Calculated properties

According to r2SCAN+rVV10, an Al5As3S3(010) slab (Pmm2, #25) (remark: from the mean of two faces 1.1 eV apart; a learned potential puts a cut that couldn't be used 0.11 J/m² lower) has an electron affinity Eea calculated with a semilocal XC functional of 4.12 eV and an ionisation potential from a semi-local functional of 5.90 eV.